DFT results

Within DFT (r2SCAN), scandium tin nitride (Sc<sub>9</sub>Sn<sub>3</sub>N<sub>2</sub>) [P-3m1] is found to have a total spin moment (SOC included) of 4.01 μB per formula unit.